1. Cu2Ni2O5 in C2/m: r²SCAN+U formation energy from the elements -0.86 eV/atom
2. Cu5FeIn6O13 in No. 187: r²SCAN+U spin-spiral stabilization energy relative to the most stable collinear configuration 11.2 meV per magnetic atom, spin-spiral twist rate q 725 ° per nm, spin-spiral period length 2π/q 5 Å, departure from collinearity between the closest mutually rotated neighbouring moments in the spiral 60 deg
3. MgInO2 in No. 59: DFT-r2SCAN volumetric mass density 4.91 g/cm3, formation energy ΔE_cp relative to the most competing phases 43 meV/atom, cohesive energy of the solid 4.66 eV/atom
4. MoTc2 in I4/mmm, no spin: DFT-r2SCAN computed bandgap energy 0.00 eV
5. CrGeI4 in P2/m: r²SCAN+rVV10 (remark: the magnetic order is undecided) net spin moment 0.00 μB per atom
6. Au2GeMoO6 in No. 5: DFT-r2SCAN formation energy from the elements -1.26 eV/atom
7. Pd2S in No. 114: r²SCAN+rVV10 atomic volume 16.6 A^3/atom
8. HfAgSn2 in C2: DFT-r2SCAN volumetric mass density 10.24 g/cm3, formation energy ΔE_cp relative to the most competing phases 38 meV/atom, DOS at E_F 0.37 per eV per atom